1. rock-salt PbSe (001) (space group No. 225), thickness t = 15.2 Å: RPBE computed electronic band gap 0.72 eV; vs measured: bulk PbSe (cubic, Fm-3m): band gap 0.27 eV (300 K)
2. MgSe₂ (space group No. 194), Se-site Br, 1/16 substitution: rSCAN density of states within about 0.4 eV of the Fermi energy 0.206 states/eV per atom
3. Li₃NaCl₄ (space group No. 221): BLYP (remark: doubtful: it includes the strain energy of another functional's geometry) mixing energy relative to LiCl and NaCl in the Fm3̄m structure 26.27 meV per atom
4. SnF2 (space group P41212), Li substituting for Sn, 1 in 8: GGA-PBE ΔE_sub -0.32 eV
5. AlBP₂ (space group No. 115): GGA-PBEsol (remark: doubtful) static dielectric constant ε0 11.4
6. wurtzite InAs (space group P63mc), neutral As interstitial, 36-atom cell: GGA-PBEsol computed energy of the lowest unoccupied state relative to the highest occupied state 0.000 eV
7. SnGeBi₄Te₈ (space group No. 8), free-standing 2D crystal, layer number N = 1: PBEsol+D3(BJ) (remark: doubtful) electron affinity (EA) 4.81 eV
8. Co (space group Fm-3m), (110) surface, 5.0 Å film: DFT-LDA (remark: doubtful: it includes the strain energy of another functional's geometry) surface energy per unit area 3.03 J m⁻²; vs measured: Co (Fm-3m): mean surface energy 2.282 J/m² (high temperature, near melting point)